compound; space group; system; experiment; functional; work function [eV]
monoclinic Ta₅Na₂N₈; P2/c, #13; (201) slab; -; DFT-r2SCAN; 1.98
rhombohedral Cu₂La₂Te; R3̄m, #166; (0001) slab; -; DFT-r2SCAN; 4.46
Sc2Zr3Hg4B8; R-3m; (0001) surface; -; DFT-r2SCAN; 4.40
monoclinic RhNi₆Zr₂; C2/m, #12; (261̄) slab; -; DFT-r2SCAN; 4.10
monoclinic W₂P; P2₁/m, #11; (110) slab; -; DFT-r2SCAN; 4.69
trigonal Tl₂Zr₂Hf₂C₃; P3̄m1, #164; (0001) slab; -; DFT-r2SCAN; 4.36
CaRh2Zn3; P6/mmm; (20-21) surface; -; DFT-PBEsol; 3.78
rhombohedral Hg; R3̄m, #166; (101̄4) slab; Hg (solid, R-3m): work function = 4.49 eV (83 to 234 K, photoelectric threshold); DFT-r2SCAN; 4.44